Simulation summary

Ba2Pd3AuGa4 in P-4m2
functional: r2SCAN meta-GGA
DOS(EF): 0.52 per eV per atom

NiBa3C4 in C2/m
functional: r2SCAN meta-GGA
DOS(EF): 0.42 per eV per atom

Hf4Al3C6 in P63/mmc
functional: r2SCAN meta-GGA
DOS(EF): 0.063 per eV per atom

ZnCo2C in R3m
functional: r2SCAN meta-GGA
DOS(EF): 0.49 per eV per atom

Y6Ag5Ge in Cmmm
functional: r2SCAN meta-GGA
DOS(EF): 0.60 per eV per atom

GaZnFe14 in Cmmm
functional: r2SCAN meta-GGA
DOS(EF): 0.49 per eV per atom

MnZrSb2 in P-3m1
functional: r2SCAN meta-GGA
DOS(EF): 0.40 per eV per atom

Zn15Nb in P-6m2
functional: r2SCAN meta-GGA
DOS(EF): 0.40 per eV per atom

PaAuKTe4 in P21/m
functional: r²SCAN+rVV10
DOS(EF): 0.22 per eV per atom

Hg2Sr in P6/mmm
functional: r2SCAN meta-GGA
DOS(EF): 0.54 per eV per atom

CdAg2Ca5 in I4/mcm
functional: r2SCAN meta-GGA
DOS(EF): 0.67 per eV per atom

BiZn2CaSb in P3m1
functional: r²SCAN+rVV10
DOS(EF): 0.024 per eV per atom